Simulation summary

Lu₂InF₇ (Cmmm) | B3LYP | threshold energy for strong absorption (10 per micrometer) 6.045 eV | reflectance (589 nm) 5.278 % | refractive index at 589 nm 1.597 | k (589 nm) 0.000 | refractive index at 193 nm 2.195 | k (193 nm) 0.413
CuAgN₂C₂O₂ (P1̄) | rev-vdW-DF2 | threshold energy for strong absorption (10 per micrometer) 2.647 eV | reflectance (589 nm) 21.13 % | refractive index at 589 nm 2.700 | k (589 nm) 0.054 | refractive index at 193 nm 1.282 | k (193 nm) 1.067
MgSbSe₃ (R3̄) | r²SCAN+rVV10 | threshold energy for strong absorption (10 per micrometer) 1.829 eV | reflectance (589 nm) 35.02 % | refractive index at 589 nm 3.600 | k (589 nm) 1.001 | refractive index at 193 nm 2.074 | k (193 nm) 1.994
CdMgZn₃O₅ (P1) | PBEsol | threshold energy for strong absorption (10 per micrometer) 2.454 eV | reflectance (589 nm) 14.10 % | refractive index at 589 nm 2.113 | k (589 nm) 0.386 | refractive index at 193 nm 2.017 | k (193 nm) 0.596